Calculated properties

DFT (r2SCAN) gives Be2GeO4 (Pmn2_1) a computed minimum vertical gap between the valence and conduction bands of 4.83 eV. r²SCAN+rVV10 gives BaGaP2N5 (P2_12_12_1) a computed energy band gap of 4.00 eV. a learned potential, harmonic, on a structure that the potential relaxed and DFT didn't predicts that NaLi3Be2F8 (Amm2) (element: Li) has a wavenumber of the lowest-lying q = 0 optical phonon computed with an ML potential (negative for an unstable mode) of -32 cm⁻¹, a highest zone-centre mode wavenumber from an ML force field neglecting LO/TO splitting of 942 cm⁻¹, a MLIP-predicted frequency of the softest cell-doubling mode (negative for an unstable mode) of -45 cm⁻¹, a largest imaginary phonon frequency from a machine-learning potential (given as negative, 0 if none) of -45 cm⁻¹ and a maximum phonon frequency (machine-learning potential) of 989 cm⁻¹. DFT (r2SCAN) gives YZrONS (P-3m1) a volume of 15.5 Å³ per atom.